NbS on 6H-SiC(000-1) | r2SCAN | areal energy density of the interface: 1.53 J m-2
Cr3Si in contact with β-Ga2O3(001) | r2SCAN | areal energy density of the interface: 2.34 J m-2
TiZn2 in contact with GaN(000-1) | r2SCAN | areal energy density of the interface: 0.44 J m-2
NiGa on CdTe(001) | r2SCAN | areal energy density of the interface: 1.05 J m-2
Hf5Si3 on Si(110), with segregated Ge | r2SCAN | areal energy density of the interface: 1.01 J m-2
Pt in contact with CdS(10-10) | r2SCAN | areal energy density of the interface: 0.75 J m-2
W2B in contact with β-Ga2O3(001) | r2SCAN | areal energy density of the interface: 2.55 J m-2
CaPb3 on ZnO(0001) | r2SCAN | areal energy density of the interface: -1.18 J m-2
V on AlGaN2(10-10) | r2SCAN | areal energy density of the interface: 0.51 J m-2
Mo3Ge in contact with AlGaAs2(001) | r2SCAN | areal energy density of the interface: 1.26 J m-2
HfRu in contact with AlGaN2(10-10) | r2SCAN | areal energy density of the interface: 1.24 J m-2
Hf2Au in contact with SiGe(001) | r2SCAN | areal energy density of the interface: 0.32 J m-2
Cu/Mo interface | r2SCAN | excess energy per unit interface area: 1.018 J m-2 | ideal work of separation: 3.591 J m-2
CrP2 in contact with ZnO(000-1) | r2SCAN | areal energy density of the interface: 1.52 J m-2
Zr in contact with Si(110) | r2SCAN | areal energy density of the interface: -1.91 J m-2
TaSi2 in contact with InGaP2(001) | r2SCAN | areal energy density of the interface: 1.36 J m-2